{"compound": "a-InGaZnO₄ obtained at a quenching rate of 270 K ps⁻¹", "system": "O atom (bonded to 1 In and 2 Ga; 3.12 Å from the defect) at interstitial H (charge +1; as a hydroxyl; nearest metals Zn at 2.3 Å, Zn at 2.4 Å, Ga at 2.5 Å, Ga at 2.8 Å and In at 3.2 Å)", "method": "r²SCAN", "remark": "such values missed their lab check; a learned potential made the glass", "quadrupole coupling C_Q of ¹⁷O [MHz]": 3.90, "field-gradient asymmetry η": 0.56}